Compound & Space group & Theory & Enthalpy of formation [eV/atom] \\
\hline
tetragonal Nb3Ga2 & No. 127 & r2SCAN meta-GGA & -0.45 \\